Simulation summary

- amorphous InGaZnO4 (cooled at 3 K/ps), O atom (bonded to 1 Ga and 2 Zn; to 1 In, 1 Ga and 2 Zn without the defect; 1.67 Å from the defect) at interstitial H (charge +1; as a hydroxyl; nearest metals Ga at 2.4 Å, In at 2.6 Å, Zn at 2.7 Å, Zn at 2.7 Å and Ga at 2.9 Å): LAK on r²SCAN geometries (remark: such values missed their lab check; a learned potential made the glass) ¹⁷O NMR quadrupolar coupling parameter C_Q 3.53 MHz